Calculated properties

Ba3GeO (space group Imma, #74) by DFT (PBEsol) -> lowest zone-centre optic mode frequency (negative when imaginary) 14.80 cm^-1